1. tetragonal Rb$_2$ZnSnTe$_4$ (I$\bar{4}$2m): LDA elastic Debye temperature 158.5 K
2. hexagonal WNi$_2$Al (P6$_3$/mmc): SevenNet-0 (machine-learned potential) volume 13.2 Å³ per atom
3. LiYTe2 (P4/mmm): PET-MAD-S 1.6 (machine-learned potential) (remark: without LO-TO splitting) highest zone-center phonon 215 cm⁻¹
4. trigonal Co$_3$NiCu$_8$ (P$\bar{3}$m1): HSE06 (remark: doubtful: the result may have an error that comes from the set-up or the analysis; without LO-TO splitting) highest zone-center phonon 253 cm⁻¹
5. monoclinic lanthanum disulphide (C2/m), on the lattice of LaSe2: HSE06 calculated smallest direct gap 3.344 eV
6. cubic calcium difluoride: revPBE0 calculated band gap 10.46 eV; vs experiment: band gap = 12.5 eV
7. monoclinic Ca$_2$ZnC$_3$N$_6$ (C2/m), at 16 GPa: HSE06 volume 11.1 Å³ per atom
8. zircon-type scandium orthovanadate: HSE06+BSE binding energy of the lowest direct exciton 0.768 eV, refractive index at 589 nm with excitons 2.256